{"formula": "hexagonal dipalladium silicide", "case": "+2.4% [1-100] uniaxial strain", "xc": "r2SCAN", "mean transverse normal strain [%]": -1.024}
{"formula": "Sc2InN3", "sg": "P-3m1, trigonal", "case": "-2% [0001] uniaxial strain", "xc": "r2SCAN", "mean transverse normal strain [%]": 0.397}
{"formula": "InGaNAs", "sg": "R3m, rhombohedral", "case": "+2% [0001] uniaxial strain", "xc": "PBE", "mean transverse normal strain [%]": -0.425}
{"formula": "Zn3InGaO6", "sg": "R3m", "case": "+1.5% uniaxial strain along [0001]", "xc": "PBE", "mean transverse normal strain [%]": -0.441}